Simulation summary

## free-standing (001) slab of tetragonal (P42/nmc) HfO2 with 2 cation layers, indexed on a 3.6 × 3.6 × 5.2 Å cell, with 2 H2O taken up on each face per 25 Å² cell
LDA on r2SCAN+rVV10 geometries results
remark: not checked against measurements; the film left that phase as it relaxed, and what it became depends on the search
surface excess energy per unit area relative to the parent crystal and gaseous H2O at 0 K, averaged over both sides: -0.674 J m⁻²
energy above the monoclinic bulk (space group P21/c), with H2O referenced to the free molecule at 0 K: -420.4 meV per cation

## polar o-phase (Pca21) Hf0.5Zr0.5O2 (001) film with 6 layers of metal ions and vacuum on both sides, polar axis c, Hf and Zr in alternate planes, with 1 × (O²⁻ added on the positive face and O²⁻ taken off on the negative face) per 26 Å² cell, faces named by its polarization as cut
one-shot HSE06 on r2SCAN+rVV10 orbitals and geometries results
remark: not checked against measurements; the film left that phase as it relaxed, and what it became depends on the search
surface excess energy per unit area relative to the parent crystal, averaged over both sides: 1.312 J m⁻²
energy with respect to the bulk monoclinic (P21/c) phase: 427.6 meV per cation

## polar o-phase (Pca21) ZrO2 (111) film with 5 layers of metal ions and vacuum on both sides, polar axis c, with 2 H2O taken up on each face per 46 Å² cell
one-shot HSE06 on r2SCAN+rVV10 orbitals and geometries results
remark: not checked against measurements; includes the effect of the field from its faces' net charge; it may have no barrier to the lower form; only metastable
surface excess energy per unit area relative to the parent crystal and gaseous H2O at 0 K, averaged over both sides: 0.412 J m⁻²
energy above the monoclinic bulk (space group P21/c), with H2O referenced to the free molecule at 0 K: 180.1 meV per cation